With r2SCAN meta-GGA, we obtain for interstitial fluorine in amorphous indium gallium oxide (In:Ga = 2:1) (site of a twofold-coordinated fluoride anion at charge -1, F–Ga and F–In distances of 1.98 and 2.25 Å respectively, Fermi energy at the conduction band edge, with respect to ½F₂) (remark: a learned potential made the glass; not checked against measurements; one site in one model; includes a lasting rearrangement of the glass) a formation energy in charge state -1 of -2.53 eV.
Calculations on interstitial O in amorphous In-Ga-Zn-O with an In:Ga:Zn atomic ratio of 1:1:4 (mean over 3 sites with 1 In + 3 Zn around the defect's anion, Fermi level at the conduction band minimum, against ½O2) with HSE06 hybrid DFT (remark: a learned potential made the glass; not checked against measurements, and a related check on crystals missed) yield a formation energy in charge state -2 of -1.26 eV.
With optB88-vdW//rev-vdW-DF2, we obtain for the CH₃N(C)CH₃/Co(0001) adsorption system (remark: the same calculation in rev-vdW-DF2 missed its lab check) a formation energy E_f with respect to gaseous CH₄, NH₃ and H₂ of 2.35 eV.
With RPBE//rev-vdW-DF2, we obtain for SiH adsorbed on W(110) (remark: the same calculation in rev-vdW-DF2 missed its lab check) a formation energy w.r.t. SiH₄(g) + H₂(g) of -1.40 eV.
Calculations on SiFCH₃ on Si-terminated NiSi₂(111) with r2SCAN+rVV10//rev-vdW-DF2 (remark: the same calculation in rev-vdW-DF2 missed its lab check) yield a formation energy relative to CH₄(g), SiH₄(g), HF(g) and H₂(g) of -1.22 eV.
Calculations on near-interfacial V_O in an amorphous Al₂O₃/InGaZnO₄ bilayer, both layers amorphous (layer: amorphous InGaZnO₄, distance from interface 1: 5.1 Å, bonded atoms: 2 Ga + 2 Zn, Fermi level: VBM of a-InGaZnO₄, reference: O₂ molecules) with HSE06 hybrid DFT (remark: one site in one model; not checked against measurements) yield a defect formation energy in charge state +1 of 1.60 eV and a defect formation energy in charge state 0 of 4.06 eV.
Calculations on amorphous indium zinc oxide (In:Zn = 1:1) with self-trapped holes forming a peroxide defect of charge +2 (within a few angstroms of one oxygen site at the valence band top, originally bonded to zinc at 1.90 and 1.92 Å and indium at 2.13 Å, Fermi level at the conduction band bottom, relative to the film without the defect) with HSE06 (relaxed in HSE06) (remark: a learned potential made the glass; not checked against measurements, and a related check on crystals missed; one site in one model; includes a lasting rearrangement of the glass) yield a formation energy in charge state +2 of 2.53 eV.
Calculations on CH2CHCCH2O adsorbed on Ru(10-15) with RPBE//rev-vdW-DF2 (remark: the same calculation in rev-vdW-DF2 missed its lab check) yield a formation energy E_f with respect to gaseous CH₄, H₂O and H₂ of 4.78 eV.
With r2SCAN meta-GGA, we obtain for an interstitial N₂ molecule in amorphous In-Ga-Zn oxide (In:Ga:Zn = 1:1:2) (at the edge of a void, where it stays intact as N₂ at net charge 0, neither N attached to a metal, electron chemical potential at the CBM, N₂ gas reservoir) (remark: a learned potential made the glass; not checked against measurements; without dispersion; one site in one model) a formation energy in charge state 0 of 0.77 eV.
Calculations on the Ir(CH₂CHCH₂)(CO)₂/Ir(111) adsorption system with RPBE//rev-vdW-DF2 (remark: the same calculation in rev-vdW-DF2 missed its lab check) yield an E_form using solid Ir and CH₄, H₂O and H₂ gases as references of 6.15 eV.
With rev-vdW-DF2, we obtain for surface-bound Al(N(CH₃)₂)Cl on the aluminum/rhodium-terminated (110) facet of RhAl (remark: this method missed its lab check) a formation energy (reference states: Al(s), CH₄(g), NH₃(g), HCl(g), H₂(g)) of -1.77 eV.
Calculations on CH₃N(CH₃)CH₂CH₂NCH₃ on Si-terminated CoSi₂(111) with r2SCAN+rVV10//rev-vdW-DF2 (remark: the same calculation in rev-vdW-DF2 missed its lab check) yield a formation energy E_f with respect to gaseous CH₄, NH₃ and H₂ of 3.73 eV.
Calculations on CHC adsorbed on Rh(111) already carrying 3.0 I adatoms per square nanometre (in-plane cell area 1.01 nm²) with r2SCAN+rVV10//rev-vdW-DF2 (remark: the same calculation in rev-vdW-DF2 missed its lab check on clean surfaces; the slab's lower magnetic state isn't used) yield a formation energy w.r.t. CH₄(g) + H₂(g) of 2.71 eV and a change in E_ads with respect to the pristine surface (positive = less strongly bound) of 0.14 eV.
Calculations on an O vacancy near the interface of SiO₂ on the (0001) and (000-1) faces of 4H-SiC (2.5 Å into the amorphous SiO2 from interface 2, the C face, (000-1), of 4H-SiC against SiO2, at a site bonded to 2 Si, Fermi level at the VBM of 4H-SiC, against O2 molecules) with HSE06 hybrid DFT (remark: one site in one model; not checked against measurements) yield a defect formation energy in charge state +2 of 5.02 eV, a defect formation energy in charge state +1 of 5.95 eV, a defect formation energy in charge state 0 of 5.88 eV, a defect formation energy in charge state -1 of 9.56 eV and a defect formation energy in charge state -2 of 13.66 eV.
With RPBE//rev-vdW-DF2, we obtain for the CH₂C(O)CHC(C)O/Mo(321) adsorption system (remark: the same calculation in rev-vdW-DF2 missed its lab check) a formation energy E_f with respect to gaseous CH₄, H₂O and H₂ of 5.26 eV.
Calculations on CH2C(N)CO adsorbed on Cu(111) with r2SCAN+rVV10//rev-vdW-DF2 (remark: the same calculation in rev-vdW-DF2 missed its lab check) yield a formation energy relative to CH₄(g), NH₃(g), H₂O(g) and H₂(g) of 6.64 eV.
With HSE06 hybrid DFT, we obtain for interstitial F in amorphous In-Zn oxide (In:Zn = 5:1) (at a site where it rests at charge -1 as a fluoride ion, with F bonded to Zn at 2.01 Å, In at 2.14 Å, Fermi level at the conduction band minimum, against ½F2) (remark: a learned potential made the glass; not checked against measurements; one site in one model) a formation energy in charge state -1 of -2.46 eV.
With rev-vdW-DF2, we obtain for AlH(N,N′-dimethylacetamidinate) adsorbed on Al/Ni-terminated NiAl(110) (Me-amd: N,N'-dimethylacetamidinate) (remark: this method missed its lab check) an E_form using solid Al and CH₄, NH₃ and H₂ gases as references of 2.09 eV.
With optB88-vdW//rev-vdW-DF2, we obtain for Mo/N-terminated β-Mo₂N(001) with adsorbed Mo(NH₂)(HI)I₂ (remark: the same calculation in rev-vdW-DF2 missed its lab check; close to its periodic image, so may depend on the cell's size; some starts fell apart, so it may be short-lived) an E_form using solid Mo and HI, NH₃ and H₂ gases as references of -5.25 eV.
With r2SCAN+rVV10//rev-vdW-DF2, we obtain for Ni/Si-terminated NiSi(111) with adsorbed CH₂NCC (remark: the same calculation in rev-vdW-DF2 missed its lab check) a formation energy E_f with respect to gaseous CH₄, NH₃ and H₂ of 4.82 eV.
With r2SCAN meta-GGA, we obtain for an N vacancy near the Si₃N₄/Al₀.₂₅Ga₀.₇₅N interface, polar faces of Al₀.₂₅Ga₀.₇₅N (3.3 Å into the Al0.25Ga0.75N from interface 2, the N face, (000-1), of Al0.25Ga0.75N against Si3N4, at a site bonded to 1 Al + 3 Ga, Fermi level at the VBM of Al0.25Ga0.75N, against N2 molecules) (remark: one site in one model; not converged with the cell's size; not checked against measurements) a defect formation energy in charge state +3 of 1.03 eV.
With optB88-vdW//rev-vdW-DF2, we obtain for adsorbed COH on the Si-terminated (011) facet of IrSi (axes chosen so that b < a < c) (remark: the same calculation in rev-vdW-DF2 missed its lab check) a formation energy E_f with respect to gaseous CH₄, H₂O and H₂ of 1.89 eV.
With r2SCAN meta-GGA, we obtain for self-trapped holes (a peroxide at charge +2) in amorphous InGaZnO4 (on atoms within a few Å of an O site at the top of the valence band, originally bonded to Zn at 1.95 Å, Ga at 1.95 Å, Zn at 2.00 Å, In at 2.17 Å, Fermi level at the conduction band minimum, against the perfect film) (remark: a learned potential made the glass; not checked against measurements, and a related check on crystals missed; one site in one model; the holes would rather be in the valence band) a formation energy in charge state +2 of 3.29 eV.
With DD-PBE0, we obtain for the nitrogen-on-oxygen substitutional defect in amorphous indium-gallium-zinc oxide (In:Ga:Zn molar ratio of 10:1:1) (fourfold O site in the pristine host with Zn at 2.03 Å and In at 2.13, 2.16 and 2.37 Å, E_F = E_C, ½N₂ and ½O₂ as references) (remark: a learned potential made the glass; not checked against measurements, and a related check on crystals missed; one site in one model; includes a lasting rearrangement of the glass) a formation energy in charge state +1 of 5.10 eV.
Calculations on interstitial hydrogen in amorphous indium gallium oxide (In:Ga = 3:1) (site-averaged, Fermi level at the conduction band minimum (n-type limit), ½H₂ reference) with DD-PBE0 (remark: a learned potential made the glass; not checked against measurements) yield a formation energy in charge state +1 of -0.63 eV.
Calculations on Hf/N-terminated HfN(100) with adsorbed CH₂CH with RPBE//rev-vdW-DF2 (remark: the same calculation in rev-vdW-DF2 missed its lab check; the program warned about an electronic state) yield a formation energy w.r.t. CH₄(g) + H₂(g) of 2.59 eV.
With optB88-vdW//rev-vdW-DF2, we obtain for Me-amd adsorbed on Co/Si-terminated CoSi(100) (Me-amd: N,N'-dimethylacetamidinate) (remark: the same calculation in rev-vdW-DF2 missed its lab check) a formation energy E_f with respect to gaseous CH₄, NH₃ and H₂ of 2.27 eV.
With r2SCAN+rVV10//rev-vdW-DF2, we obtain for P* on Al-terminated RuAl(100) (* = surface-bound atom) (remark: the same calculation in rev-vdW-DF2 missed its lab check) a formation energy w.r.t. PH₃(g) + H₂(g) of -1.30 eV.
With r2SCAN+rVV10//rev-vdW-DF2, we obtain for MoO(ads) on Si-terminated MoSi₂(112), tetragonal phase (remark: the same calculation in rev-vdW-DF2 missed its lab check) a formation energy w.r.t. Mo(s) + H₂O(g) + H₂(g) of -0.74 eV.
Calculations on atomic C adsorbed on Ru/Si-terminated CsCl-type RuSi(110) with optB88-vdW//rev-vdW-DF2 (remark: the same calculation in rev-vdW-DF2 missed its lab check) yield a formation energy w.r.t. CH₄(g) + H₂(g) of 2.19 eV.
Calculations on one added water molecule (whole or as two hydroxyls) in amorphous In-Ga-Zn oxide (In:Ga:Zn = 2:1:1) (at a site beside a void where it rests at charge 0 as a whole molecule, with O bonded to Zn at 2.11 Å, Fermi level at the conduction band minimum, against water vapour) with HSE06 hybrid DFT (remark: a learned potential made the glass; not checked against measurements, and a related check on crystals missed; without dispersion; one site in one model) yield a formation energy in charge state 0 of -0.89 eV.
With r2SCAN+rVV10//rev-vdW-DF2, we obtain for CH3CH(CH3)NCCHN adsorbed on Al/Co-terminated CoAl(110) (remark: the same calculation in rev-vdW-DF2 missed its lab check; the energy of spin polarization is rev-vdW-DF2's; the slab's lower magnetic state isn't used) a formation energy E_f with respect to gaseous CH₄, NH₃ and H₂ of 4.84 eV.